Computed values

BaCuGaP2 (space group I-4m2, #119) | SevenNet-0 (machine-learned potential) | formation energy: -0.62 eV/atom